Calculated properties

crystal & space group & system & theory & result \\
\hline
Sr3Ga2O6 & I4/mmm & - & DFT (r2SCAN) & ε∞ 3.80; min. optical phonon freq. (Γ point) 86 cm⁻¹; highest optical phonon frequency for q → 0 including the nonanalytic term 692 cm⁻¹ \\
ScNb₂C₃ & No. 164 & spin-orbit: if heavy & DFT (r2SCAN) & 300 K resistivity of 8-nm-wide square nanowires from r2SCAN, corrected for spin-orbit interaction where applicable 45.5 micro-ohm cm \\